We ran PBE+U on triclinic Li3CoB3O7 in P-1 and found that its largest spin moment on one atom is 2.730 μB.
We ran GGA-PBEsol on rock-salt LiCl in Fm-3m (+2% biaxial strain in the (001) plane, other dimensions held) and found that its electron effective mass is 0.46 m_e.
We ran GGA-PBEsol on rhombohedral LiAlS2 in R3m and found that its lowest optical phonon at the zone centre (negative if imaginary) is 81.92 cm⁻¹ and its mean electronic relative permittivity is 4.572.
We ran optB86b-vdW on PdS2 in Pbca (remark: doubtful: it includes the strain energy of another functional's geometry) and found that its formation energy is -0.4 eV/atom. In the lab, it shows a formation enthalpy of -81.2 kJ/mol (298 K).
When hexagonal Mg2WB6 in P6/mmm (+2% biaxial strain in the (0001) plane) is calculated with GGA-PBEsol (remark: doubtful), the energy relative to the unstrained cell is 13.43 meV/atom.
We ran GGA-PBE on Sr4Al2PN in Amm2 and found that its formation energy is -0.4 eV/atom.
We ran GGA-PBE on orthorhombic In2AlN2As in Imm2 (on the lattice of In2GaN2As) and found that its calculated band gap is 0.0 eV.
We ran LDA on tetragonal HfNbS4 in I-4m2 (at 5 GPa) and found that its density of states within about 0.2 eV of the Fermi level is 0.340 states/eV per atom.